DFT results

BaCrO4 [I41/amd] by r²SCAN -> average electron effective mass 1.44 m₀
intermetallic BaPt$_{2}$Al$_{2}$ [I4/mmm, #139], substitutional Pd impurity at the Pt site (Pd$_\text{Pt}$), 10% Pd substitution by r²SCAN -> lattice parameter a 4.234 angstrom, lattice parameter c 12.12 angstrom, average distance from the impurity site to the 4 nearest atoms 2.540 angstrom, volume change per atom 0.302 %